Calculated properties

| compound | symmetry | case | functional | DOS within ~0.4 eV of EF [states/eV per atom] |
|---|---|---|---|---|
| YB6 | Pm-3m | neutral V_Y, 28 atoms per supercell | optB88-vdW | 0.063 |